First-principles data

r2SCAN+rVV10 gives the 180° DW on (010) in o-Hf0.964La0.018Ta0.018O2 (Pca21) (inverted tetragonal order, polar layers lined up across the wall, wall region of Pbca type, single disorder realization, 168 sites) an a-axis length of the single-domain crystal of 5.238 Å, a lattice constant b (of a single domain) of 5.031 Å and a single-domain lattice parameter c of 5.053 Å. r2SCAN on r2SCAN+rVV10 geometries predicts that a slab model of the monoclinic HfO2 (001) surface (P21/c, free-standing, 6 cation layers) (1 H2O(ads) per side per cell, cell area 26 Å²) (remark: not checked against measurements) has an E_rel w.r.t. monoclinic P21/c bulk and H2O(g) at 0 K of 130.6 meV per cation.